LDA (VWN) predicts that AlSb (aluminum antimonide) has a hole mass (harmonic mean over directions) of 0.150 m_e. Experimentally, it has a hole mass of 0.4 m_e (zincblende, 300 K).
r²SCAN gives WMoO4 (Cm) (at 4.5 GPa) a hole mass (harmonic mean over directions) of 0.424 m_e.
GGA-PBEsol predicts that Sc₂NF₂Br (P6̄m2) has a hole mass (harmonic mean over directions) of 1.147 m_e.
r²SCAN predicts that La₂YAl₃O₉ (P4/mmm) (under biaxial strain of -0.75% in the (001) plane) (remark: doubtful) has a hole mass (harmonic mean over directions) of 0.956 m_e.
GGA-PBE predicts that Ge₂SSe (P2₁/m) (-0.8% uniaxial strain parallel to [100]) has a hole mass (harmonic mean over directions) of 0.442 m_e.
GGA-PBE gives ZrSiC₂ (P6₃mc) a hole mass (harmonic mean over directions) of 0.230 m_e, a shear modulus (Hill average) of 46.92 GPa, a Young's modulus (Hill average) of 128.0 GPa, an elastic constant C11 of 263.9 GPa and an elastic constant C12 of 86.27 GPa.
GGA-PBEsol gives HfTi₃O₈ (P2) ((001) biaxial strain, ε_∥ = +3%, ε_⊥ = 0) a hole mass (harmonic mean over directions) of 1.554 m_e, an energy relative to the unstrained cell of 25.31 meV/atom and a mean in-plane stress, positive in tension of 12.29 GPa.
DFT-LDA predicts that TaVO₅ (Pmm2) has a hole mass (harmonic mean over directions) of 2.294 m_e.
revPBE+D3(BJ) gives Cs₂O (cesium oxide) (R3̄m) (remark: doubtful: it relaxed to a cell whose proportions differ from the given one's by over 8%) a hole mass (harmonic mean over directions) of 2.719 m_e.
mBJ gives Pb₂ZrTiO₆ (PZT 50/50) (Pmm2) (remark: doubtful) a hole mass (harmonic mean over directions) of 0.679 m_e.
LAK predicts that Cu₃TeS₃Cl (R3m) (under biaxial strain of -0.8% in the (101̄0) plane) (remark: doubtful) has a hole mass (harmonic mean over directions) of 0.771 m_e.
DFT-LDA predicts that Cd3ZnSe4 (Pm) has a hole mass (harmonic mean over directions) of 0.135 m_e.